RbTlI2(11-20) surface (R3m, #160), 12.3-Å-thick slab | HISS | calculated smallest direct gap: 3.811 eV
NaLuSe2 (R-3m) | GGA-PBEsol | calculated smallest direct gap: 2.817 eV
Sr2CaO3 (P-3m1) | GGA-PBEsol | calculated smallest direct gap: 3.402 eV
SnGe4Si(100) surface (I-4m2, #119), 4.1 Å slab, dangling bonds saturated with H | GGA-PBEsol | calculated smallest direct gap: 1.382 eV
YHOS(010) surface (P21/m, #11), 7.7-Å-thick slab | HISS | calculated smallest direct gap: 4.616 eV
YHSe2 (P21/m, #11) | N12-SX | calculated smallest direct gap: 2.998 eV
Rb2ZnAsH (P21/m, #11) | HSE | calculated smallest direct gap: 2.317 eV
CsRbIn2O2(010) surface (Cm, #8), 5.3-Å-thick slab | HSE03+SOC (remark: doubtful: the cells may differ in a second way, such as a distortion that only some of them made, so their differences needn't come from the stated change) | calculated smallest direct gap: 0.993 eV
Ta2W2O11 (R-3m, #166), 2D sheet, 2 layers thick | HSE06+D3(BJ) | calculated smallest direct gap: 4.349 eV
Pb2CdS3(001) surface (Cmcm, #63), 5.8-Å-thick slab | HSE | calculated smallest direct gap: 2.551 eV
NaGaAs (C2/m), (001) surface, 7.1 Å film | HISS | calculated smallest direct gap: 1.602 eV
Sr2RuH6(110) surface (Fm-3m, #225), 8.0-Å-thick slab | HISS | calculated smallest direct gap: 3.333 eV
Al4PAsSb2(010) surface (Cm, #8), 4.1-Å-thick slab | HSE | calculated smallest direct gap: 2.529 eV
BiTe2 (C2/m), sheet, 3 layers | HISS | calculated smallest direct gap: 1.105 eV | hole mass (harmonic mean over directions): 0.157 m_e
NaO2Cl(001) surface (C2/c, #15), 11.4-Å-thick slab | HISS | calculated smallest direct gap: 5.439 eV
CsIBr2(10-10) surface (R-3m, #166), 3.7-Å-thick slab | HSE12 (remark: doubtful: a label or description may not fit the structure that was computed) | calculated smallest direct gap: 4.059 eV